the gas-phase reaction Hf(CH3O)(MeCp)2(CH3) + cyclo[CH2SiH2CH2SiH2] → Hf(CH2SiH2CH2SiH2CH3)(CH3O)(MeCp)2 (second reactant: a molecular model of a carbosilane ring of two Si; surface modeled: a low-k organosilicate) was studied in ωB97X-D3(BJ), where its Hirshfeld (stockholder) charge of hafnium in the product equals 0.56 e and its Hirshfeld atomic charge of the silicon at the reaction centre in the product equals 0.33 e.
Within ωB97X-D3(BJ), the gas-phase reaction HfI4 + cyclo[OSiH2OSiH2OSiH2OSiH2] → Hf(OSiH2OSiH2OSiH2OSiH2I)I3 (second reactant: a molecular model of a siloxane ring of four Si; surface modeled: silica) (remark: the new group bends back onto the metal, which a surface may not allow; the bond is only partly broken in the product) is found to have a Hirshfeld (stockholder) charge of hafnium in the product of 0.45 e and a Hirshfeld atomic charge of the silicon at the reaction centre in the product of 0.38 e.
Within ωB97X-D3(BJ), the gas-phase reaction HfCpCl3 + SiH3OSiOSiH3 → Hf(SiCl(OSiH3)2)CpCl2 (second reactant: a molecular model of a twofold Si, which is a silylene; surface modeled: silica) is found to have a Hirshfeld (stockholder) charge of hafnium in the product of 0.50 e and a Hirshfeld atomic charge of the silicon at the reaction centre in the product of 0.31 e.
the gas-phase reaction Hf(CH3)2Cp2 + cyclo[NHSiH2NHSiH2] → Hf(NHSiH2NHSiH2(cyclo[CHCHCHCHCH]))(CH3)2Cp (second reactant: a molecular model of a silazane ring of two Si; surface modeled: silicon nitride) was studied in ωB97X-D3(BJ) (remark: the new group bends back onto the metal, which a surface may not allow), where its Hirshfeld (stockholder) charge of hafnium in the product equals 0.61 e and its Hirshfeld atomic charge of the silicon at the reaction centre in the product equals 0.38 e.
Within ωB97X-D3(BJ), the gas-phase reaction Hf(CH3)2Cp2 + cyclo[OSiH2OSiH2OSiH2] → Hf(OSiH2OSiH2OSiH2CH3)(CH3)Cp2 (second reactant: a molecular model of a siloxane ring of three Si; surface modeled: silica) is found to have a Hirshfeld (stockholder) charge of hafnium in the product of 0.58 e and a Hirshfeld atomic charge of the silicon at the reaction centre in the product of 0.41 e.
Within ωB97X-D3(BJ), the gas-phase reaction HfCpCl3 + cyclo[CH2SiH2CH2SiH2] → Hf(CH2SiH2CH2SiH2(cyclo[CHCHCHCHCH]))Cl3 (second reactant: a molecular model of a carbosilane ring of two Si; surface modeled: a low-k organosilicate) (remark: the new group bends back onto the metal, which a surface may not allow) is found to have a Hirshfeld (stockholder) charge of hafnium in the product of 0.63 e and a Hirshfeld atomic charge of the silicon at the reaction centre in the product of 0.36 e.
Within ωB97X-D3(BJ), the gas-phase reaction HfCp2Cl2 + SiH3OSiOSiH3 → Hf(SiCl(OSiH3)2)Cp2Cl (second reactant: a molecular model of a twofold Si, which is a silylene; surface modeled: silica) is found to have a Hirshfeld (stockholder) charge of hafnium in the product of 0.42 e and a Hirshfeld atomic charge of the silicon at the reaction centre in the product of 0.29 e.